DFT results

## CuRuF6 [P-1]
r²SCAN results
mh* (7° from c): 1.7 m_e
effective mass of holes at 13° to the ac-plane normal: 5.3 m_e
m* of holes at 14° from the a-axis: 8.6 m_e

## Cl1 O3 Tc1 [P2₁/c, No. 14]
r2SCAN+rVV10 results
mh* (11° from c): 4.1 m_e
hole effective mass along b: 6.5 m_e
hole effective mass at 11° from the normal to the bc plane: 15 m_e

## low-temperature lawsonite CaAl₂Si₂O₇(OH)₂·H₂O [Pna2₁, No. 33]
r²SCAN results
hole effective mass along [001]: 1.7 m_e
hole effective mass along b: 3.1 m_e

## Ba1 Mg2 Sb2 [I4/mmm, No. 139]
r2SCAN+rVV10 results
in-plane (ab) hole effective mass: 1.2 m_e
hole effective mass along [001]: 0.21 m_e

## Cr1 F1 O4 P1 [P1̄, No. 2]
r2SCAN+U results
hole effective mass at 11° from the b axis: 2.1 m_e
hole mass mh at 7 degrees from [101̄]: 8.8 m_e
hole effective mass at 21° from the normal to the bc plane: 14 m_e

## Li1 Na1 S1 [Pnma, No. 62]
r²SCAN results
m*h,a: 0.83 m_e
hole effective mass along [001]: 2.2 m_e
hole effective mass along b: 3.5 m_e

## Ag1 Au1 S2 [P2₁/c, No. 14]
r²SCAN results
hole effective mass along [001]: 0.48 m_e
hole effective mass along b: 0.92 m_e
mh* normal to the bc plane: 1.6 m_e

## Ca2HgOsO6 [R3]
r²SCAN results
in-plane (ab) hole effective mass: 7.0 m_e
hole effective mass along [001]: 12 m_e

## lanthanum chromate(V) [I4₁/amd, No. 141]
r2SCAN+U results
in-plane (ab) hole effective mass: 4.3 m_e
hole effective mass along [001]: 4.8 m_e

## C₈H₂₁Cl₂NOPdS₂ [P1̄, No. 2]
r2SCAN+rVV10 results
m*h,a: 3.1 m_e
hole effective mass perpendicular to the ac plane: 29 m_e

## Au5 F21 Ho2 [P1̄, No. 2]
r²SCAN results
hole mass mh at 18 degrees from [011̄]: 23 m_e
m* of holes at 10° from the a-axis: 27 m_e
hole mass mh at 12 degrees from [011]: 48 m_e

## Ag1 B1 Se2 [C2/m, No. 12]
r2SCAN+rVV10 results
hole effective mass along b: 0.44 m_e
m* of holes at 14° from the normal to (001): 0.62 m_e
m* of holes at 14° from the a-axis: 2.0 m_e

## Bi1 Ir1 O8 Y2 [Cmmm, No. 65]
r²SCAN results
m*h,a: 3.2 m_e
hole effective mass along b: 6.6 m_e
hole effective mass along [001]: 37 m_e

## Ba1 Cu2 Se2 [Fddd, No. 70]
r²SCAN results
m*h,a: 0.35 m_e
hole effective mass along [001]: 1.4 m_e
hole effective mass along b: 3.3 m_e

## CuCrS2 [R3m]
r²SCAN results
in-plane (ab) hole effective mass: 1.5 m_e
hole effective mass along [001]: 0.91 m_e

## Ba3W2O9 [R-3c]
r²SCAN results
in-plane (ab) hole effective mass: 5.9 m_e
hole effective mass along [001]: 4.0 m_e

## As1 P1 Rh1 [P2₁/c, No. 14]
r²SCAN results
hole effective mass at 4° from the normal to the bc plane: 0.18 m_e
mh* (4° from c): 0.75 m_e
hole effective mass along b: 1.1 m_e

## Nb3 S6 Sc1 [P6₃22, No. 182]
r²SCAN results
in-plane (ab) hole effective mass: 0.33 m_e
hole effective mass along [001]: 0.34 m_e

## In2NpCl6 [P42/mnm]
r2SCAN+rVV10 results
in-plane (ab) hole effective mass: 1.5 m_e
hole effective mass along [001]: 0.59 m_e

## Cd7P10 [Fdd2]
r²SCAN results
m*h,a: 0.52 m_e
hole effective mass along b: 0.83 m_e
hole effective mass along [001]: 0.89 m_e

## niobium oxyphosphate [Pna2₁, No. 33]
r²SCAN results
hole effective mass along [001]: 1.4 m_e
hole effective mass along b: 4.4 m_e
m*h,a: 17 m_e

## N1 Nb3 O7 Sr1 [Cm, No. 8]
r²SCAN results
hole effective mass along b: 4.0 m_e

## Bi2 Ca1 F8 [I4/mmm, No. 139]
r²SCAN results
in-plane (ab) hole effective mass: 3.4 m_e
hole effective mass along [001]: 3.2 m_e

## Cl6 Cs2 Cu2 Mn1 [C2/m, No. 12]
r2SCAN+U+rVV10 results
hole effective mass along b: 1.4 m_e
mh* (16° from c): 5.8 m_e
hole effective mass at 16° from the normal to the bc plane: 22 m_e

## Sr2ZnBiSb [Cmc21]
r2SCAN+rVV10 results
m*h,a: 0.15 m_e
hole effective mass along b: 0.71 m_e
hole effective mass along [001]: 0.88 m_e

## Sr3Sc2TeO9 [P-3m1]
r²SCAN results
in-plane (ab) hole effective mass: 1.2 m_e
hole effective mass along [001]: 5.6 m_e

## Al2 Ga1 O6 V1 [R3, No. 146]
r2SCAN+U results
in-plane (ab) hole effective mass: 6.7 m_e
hole effective mass along [001]: 38 m_e

## S3 Sb8 Se9 [P1̄, No. 2]
r2SCAN+rVV10 results
hole effective mass at 8° from the b axis: 0.86 m_e
m* of holes at 6° from the a-axis: 1.3 m_e
m* of holes at 6° from the normal to (001): 2.0 m_e

## C₆H₁₄Cl₂Na₂O₉S₂ [C2/c, No. 15]
r2SCAN+rVV10 results
mh* (3° from c): 20 m_e

## Ho2 Pb1 S4 [Pnma, No. 62]
r²SCAN results
hole effective mass along b: 1.5 m_e
hole effective mass along [001]: 1.9 m_e
m*h,a: 2.9 m_e

## Cu1 Pt1 Sb1 Se3 [P2₁2₁2₁, No. 19]
r²SCAN results
hole effective mass along b: 0.80 m_e
hole effective mass along [001]: 0.89 m_e
m*h,a: 1.1 m_e

## Be2 Cl8 Cs1 Sb1 [R3̄, No. 148]
r2SCAN+rVV10 results
in-plane (ab) hole effective mass: 3.0 m_e
hole effective mass along [001]: 3.1 m_e